DFT results

- Nd4MgRu intermetallic (space group F-43m): r2SCAN meta-GGA electric field gradient Vzz at Mg -0.24 ×10²¹ V/m², EFG asymmetry (Mg) 0.00, magnitude of CQ(Mg) 1.17 MHz, highest Mg NQR frequency 0.351 MHz, electric field gradient Vzz at Ru 6.72 ×10²¹ V/m², EFG asymmetry (Ru) 0.00
- strontium palladium silicide (SrPd2Si2) (space group P4/nmm): r2SCAN meta-GGA ε′(633 nm) -12, imaginary part of the relative permittivity at 633 nm 10
- RhPd intermetallic (space group P3m1): r2SCAN meta-GGA CIE 1976 lightness 90, a* 1, colour coordinate b* 1, colour coordinate C* (CIELAB) 1
- SrNiZn2 intermetallic (space group R-3m): r2SCAN meta-GGA magnitude of CQ(Ni) 7.86 MHz, highest Ni NQR frequency 3.93 MHz, electric field gradient Vzz at Zn 8.26 ×10²¹ V/m², EFG asymmetry (Zn) 0.00, magnitude of CQ(Zn) 24.4 MHz, highest Zn NQR frequency 7.31 MHz
- lanthanum platinum aluminum germanide (LaPtAlGe2) (space group I4mm): r2SCAN meta-GGA bandwidth of hyperbolic dispersion 0.00 eV, mean ε2 over 800–2500 nm (interband only, no Drude term) 24
- barium indium antimonide (BaIn2Sb2) (space group R-3m): r²SCAN+rVV10 ΔEf -0.7 eV per atom
- barium iron molybdenum oxide (BaFeMo2O8) (space group C2/m): r²SCAN+U DOS effective mass md* of the conduction band 1.5 m0, effective conduction band density of states (300 K) 4.7e+19 cm⁻³, gap to the next-higher conduction band in the same spin channel 0.02 eV, opposite-spin CB edge relative to the overall CB minimum 0.37 eV, hole effective mass mh* 28 m0, hole density-of-states effective mass 11 m0
- hafnium tantalum niobium germanide (Hf2TaNbGe2) (space group Immm): r2SCAN meta-GGA ρ × λ (worst axis) 19.1 ×10⁻¹⁶ Ω m²